Crystal, Symmetry, Case, Functional, Remark, Result
LaAgO2, R-3m, (01-12) surface, DFT (r2SCAN), "on (01−12), next to Ag and O", r2SCAN E_act for surface dissociation of H2 (gas-phase initial state) 0.97 eV; r2SCAN activation energy for dissociation of adsorbed H2 1.05 eV; r2SCAN transition-state energy for H2 dissociation 0.97 eV; dissociative chemisorption energy of H2 with fragments on neighbouring sites at the r²SCAN level -0.08 eV
Ni3(HNO3)2(NO3)6, P2_1/c, -, r2SCAN+U+rVV10, -, density 2.76 g/cc; signed distance to the hull of all other phases (positive above) 11 meV/atom
InGaO3, R-3, -, "the study of doping limits (r2SCAN, against HSE06's band edges)", -, E_F − E_V at the p-type doping limit 1.36 eV; n-type pinning energy below the CBM -1.11 eV
W12C12H, P-6m2, -, DFT (r2SCAN), -, density 15.48 g/cc; atomisation energy per atom 7.72 eV/atom; DOS(E_F) 0.085 per eV per atom
LiNiF6, R-3, (11-26) surface, r2SCAN+U+rVV10, -, surface energy per unit area 0.35 J/m^2
Rb4BaLa2ThO8, Cmce, -, DFT (r2SCAN), -, density 5.74 g/cc; signed distance to the hull of all other phases (positive above) 7 meV/atom; atomisation energy per atom 5.37 eV/atom
Ta12HgGa3SnC8, P3m1, -, DFT (r2SCAN), -, calculated bandgap 0.00 eV
Dy2NiGe6, Cmce, -, DFT (r2SCAN), -, density 8.06 g/cc; signed distance to the hull of all other phases (positive above) -22 meV/atom; DOS(E_F) 0.21 per eV per atom